Computed values

* aqueous deprotonation step [PdCl3(H2O)]⁻ → [PdCl3(OH)]²⁻ + H⁺: DLPNO-CCSD(T)/CBS//B3LYP-D4 plus ωB97M-V/SMD solvation with no outer waters and a literature proton hydration energy (remark: the same calculation in ωB97M-V/SMD missed its lab check; the method's mean absolute error on like measurements is 4.4 log units) pKa (25 °C) 12.6
* the aqueous equilibrium [Ce(C3H2O4)(H2O)8]⁺ ⇌ [Ce(C3H2O4)(OH)(H2O)6] + H2O + H⁺, ligand, in any protonation state: malonate: PBE0-D3(BJ)/SMD//B3LYP-D4 with no outer waters and a literature proton hydration energy (remark: the same calculation in ωB97M-V/SMD missed its lab check; the method's mean absolute error on like measurements is 4.1 log units) pKa (25 °C) 11.4
* the aqueous equilibrium [Co(NH2OH)(H2O)5]²⁺ ⇌ [Co(NH2OH)(OH)(H2O)4]⁺ + H⁺, ligand, in any protonation state: hydroxylamine: PBE0-D3(BJ)/SMD//B3LYP-D4 with 12 explicit outer waters (remark: the same calculation in ωB97M-V/SMD missed its lab check; the method's mean absolute error on like measurements is 2.2 log units) pKa (25 °C) 5.6
* the aqueous equilibrium [Ru(C3H2O4)(H2O)4]⁺ ⇌ [Ru(C3H2O4)(OH)(H2O)3] + H⁺, ligand, in any protonation state: malonate: r²SCAN-D4/SMD//B3LYP-D4 with 12 explicit outer waters (remark: the same calculation in ωB97M-V/SMD missed its lab check; the method's mean absolute error on like measurements is 2.6 log units) pKa (25 °C) 3.7
* deprotonation of [Ga(CH3N5)(OH)(H2O)4]²⁺ in water to give [Ga(CH3N5)(OH)2(H2O)3]⁺ and H⁺, ligand, in any protonation state: 5-aminotetrazolate: r²SCAN-D4/SMD//B3LYP-D4 with no outer waters and a literature proton hydration energy (remark: the same calculation in ωB97M-V/SMD missed its lab check; the method's mean absolute error on like measurements is 4.0 log units) pKa (25 °C) 2.5
* aqueous deprotonation step [Ge(C3H2O4)(OH)3(H2O)]⁻ → [Ge(C3H2O4)(OH)4]²⁻ + H⁺, ligand, in any protonation state: malonate: DLPNO-CCSD(T)/CBS//B3LYP-D4 plus ωB97M-V/SMD solvation with no outer waters and a literature proton hydration energy (remark: the same calculation in ωB97M-V/SMD missed its lab check; the method's mean absolute error on like measurements is 4.4 log units) pKa (25 °C) 4.7
* dissociation equilibrium [Mn(HO2)(H2O)5]²⁺ ⇄ H⁺ + [Mn(O2)(H2O)4]⁺ + H2O in aqueous medium, ligand, in any protonation state: peroxide: LC-ωPBE-D3(BJ)/SMD//B3LYP-D4 with no outer waters and a literature proton hydration energy (remark: the same calculation in ωB97M-V/SMD missed its lab check; the method's mean absolute error on like measurements is 4.1 log units; spin-contaminated) pKa (25 °C) -5.4
* aqueous deprotonation step [WO2(C3H2O4)(OH)(H2O)]⁻ → [WO2(C3H2O4)(OH)2]²⁻ + H⁺, ligand, in any protonation state: malonate: DLPNO-CCSD(T)/CBS//B3LYP-D4 plus ωB97M-V/SMD solvation with no outer waters and a literature proton hydration energy (remark: the same calculation in ωB97M-V/SMD missed its lab check; the method's mean absolute error on like measurements is 4.4 log units) pKa (25 °C) 7.1
* the aqueous equilibrium [ZnCl(H2O)5]⁺ ⇌ [ZnCl(OH)(H2O)2] + 2 H2O + H⁺: ωB97M-V/SMD//B3LYP-D4 with 12 explicit outer waters plus a DLPNO-CCSD(T) correction found without them (remark: the same calculation in ωB97M-V/SMD missed its lab check; the method's mean absolute error on like measurements is 1.9 log units) pKa (25 °C) 4.5
* acid–base equilibrium [Ir(NH3)(H2O)5]³⁺ ⇌ H⁺ + [Ir(NH3)(OH)(H2O)4]²⁺ in aqueous medium: PBE0-D3(BJ)/SMD//B3LYP-D4 with 12 explicit outer waters (remark: the same calculation in ωB97M-V/SMD missed its lab check; the method's mean absolute error on like measurements is 2.2 log units) pKa (25 °C) 3.0
* the aqueous equilibrium H3NSO3 ⇌ H2NSO3⁻ + H⁺, ligand, in any protonation state: sulfamate: ωB97M-V/SMD//B3LYP-D4 with 12 explicit outer waters (remark: the method's mean absolute error on like measurements is 1.1 log units) pKa (25 °C) 0.8, standard reaction free energy ΔG° at 25 °C 4.7 kJ/mol
* dissociation equilibrium [Cd(H2O)7]²⁺ ⇄ H⁺ + [Cd(OH)(H2O)5]⁺ + H2O in aqueous medium: r²SCAN-D4/SMD//B3LYP-D4 with no outer waters and a literature proton hydration energy (remark: the same calculation in ωB97M-V/SMD missed its lab check; the method's mean absolute error on like measurements is 4.0 log units) pKa (25 °C) 9.4
* formation of the [Ni(C6H4O2)(OH)(H2O)3]⁻ anion by H⁺ release from aqueous [Ni(C6H4O2)(H2O)4], ligand, in any protonation state: catecholate: ωB97M-V/SMD//B3LYP-D4 with no outer waters and a literature proton hydration energy (remark: this method missed its lab check; the method's mean absolute error on like measurements is 4.1 log units; a structure keeps a stray imaginary mode) pKa (25 °C) 13.8, standard reaction free energy ΔG° at 25 °C 78.7 kJ/mol
* dissociation step [Sr(OH)(H2O)7]⁺ = [Sr(OH)2(H2O)6] + H⁺ (aqueous): ωB97M-V/SMD//B3LYP-D4 with 12 explicit outer waters (remark: this method missed its lab check; the method's mean absolute error on like measurements is 1.6 log units) pKa (25 °C) 13.1, standard reaction free energy ΔG° at 25 °C 74.6 kJ/mol
* the aqueous equilibrium C5H2F6O2 ⇌ C5HF6O2⁻ + H⁺, ligand, in any protonation state: hexafluoroacetylacetonate: r²SCAN-D4/SMD//B3LYP-D4 with 12 explicit outer waters (remark: the method's mean absolute error on like measurements is 2.0 log units) pKa (25 °C) -3.8
* formation of the [TaO(C3H2O4)(OH)2(H2O)]⁻ anion by H⁺ release from aqueous [Ta(C3H2O4)(OH)3(H2O)], ligand, in any protonation state: malonate: PBE0-D3(BJ)/SMD//B3LYP-D4 with 12 explicit outer waters (remark: the same calculation in ωB97M-V/SMD missed its lab check; the method's mean absolute error on like measurements is 2.2 log units) pKa (25 °C) 1.7
* formation of the [Zr(HPO4)(OH)3(H2O)2]⁻ anion by H⁺ release from aqueous [Zr(HPO4)(OH)2(H2O)3], ligand, in any protonation state: phosphate: r²SCAN-D4/SMD//B3LYP-D4 with 12 explicit outer waters (remark: the same calculation in ωB97M-V/SMD missed its lab check; the method's mean absolute error on like measurements is 2.6 log units) pKa (25 °C) 3.2
* acid–base equilibrium [V(H2O)6]³⁺ ⇌ H⁺ + [V(OH)(H2O)5]²⁺ in aqueous medium: r²SCAN-D4/SMD//B3LYP-D4 with 12 explicit outer waters (remark: the same calculation in ωB97M-V/SMD missed its lab check; the method's mean absolute error on like measurements is 2.6 log units) pKa (25 °C) 1.0
* aqueous-phase reaction La(OH)3(H2O)4 → La(OH)4(H2O)⁻ + 2 H2O + H⁺: PBE0-D3(BJ)/SMD//B3LYP-D4 with no outer waters and a literature proton hydration energy (remark: the same calculation in ωB97M-V/SMD missed its lab check; the method's mean absolute error on like measurements is 4.1 log units) pKa (25 °C) 12.3
* formation of the [BF2(OH)2]⁻ anion by H⁺ release from aqueous [BF2(OH)(H2O)]: PBE0-D3(BJ)/SMD//B3LYP-D4 with no outer waters and a literature proton hydration energy (remark: the same calculation in ωB97M-V/SMD missed its lab check; the method's mean absolute error on like measurements is 4.1 log units) pKa (25 °C) 0.4
* formation of the [Cu(OH)2]⁻ anion by H⁺ release from aqueous [Cu(OH)(H2O)]: r²SCAN-D4/SMD//B3LYP-D4 with no outer waters and a literature proton hydration energy (remark: the same calculation in ωB97M-V/SMD missed its lab check; the method's mean absolute error on like measurements is 4.0 log units) pKa (25 °C) 8.7
* dissociation step [Ni(CH2N5)(H2O)5]⁺ = [Ni(CH2N5)(OH)(H2O)4] + H⁺ (aqueous), ligand, in any protonation state: 5-aminotetrazolate: ωB97M-V/SMD//B3LYP-D4 with 12 explicit outer waters (remark: this method missed its lab check; the method's mean absolute error on like measurements is 1.6 log units) pKa (25 °C) 9.8, standard reaction free energy ΔG° at 25 °C 56.1 kJ/mol
* the aqueous equilibrium [SnF(H2O)3]⁺ ⇌ [SnF(OH)(H2O)2] + H⁺: PBE0-D3(BJ)/SMD//B3LYP-D4 with 12 explicit outer waters (remark: the same calculation in ωB97M-V/SMD missed its lab check; the method's mean absolute error on like measurements is 2.2 log units) pKa (25 °C) 5.0
* dissociation step [VO(O2)(H2O)4]⁺ = [VO(O2)(OH)(H2O)3] + H⁺ (aqueous), ligand, in any protonation state: peroxide: LC-ωPBE-D3(BJ)/SMD//B3LYP-D4 with no outer waters and a literature proton hydration energy (remark: the same calculation in ωB97M-V/SMD missed its lab check; the method's mean absolute error on like measurements is 4.1 log units) pKa (25 °C) 3.6